Calculated properties

crystal & symmetry & functional & energy of mixing ΔE$_{mix}$ (reference states: Ba$_{2}$MgSi$_{2}$O$_{7}$ and Sr$_{2}$MgSi$_{2}$O$_{7}$, both in space group P-421m) [meV per atom] \\
\hline
BaSrMgSi$_{2}$O$_{7}$ & P2$_{1}$, no. 4 & SevenNet-0 (machine-learned potential) & 1.638 \\